Computed values

Calculations on the recoil ejection of Cl from the surface of H-covered Si(110) (one H on each first-layer Si) after incorporating 4.8 HCl units per nm² of surface (kick along the outward normal to the Cl atom, which has 1 Cl-Si bond to the surface and is outermost, 1.25 nm² cell at 0 K) with r2SCAN molecular dynamics (remark: not checked against measurements) yield an estimated outward kinetic energy of the ejected Cl(SiH₂) after a recoil of 4.766 eV of 0.02 eV, an estimated outward kinetic energy of the ejected Cl(SiH₂) after a recoil of 5.028 eV of 0.25 eV, an estimated outward kinetic energy of the ejected Cl(SiH₂) after a recoil of 5.596 eV of 0.45 eV and an estimated final outward KE of ejected Cl following a recoil of 6.945 eV of 0.63 eV.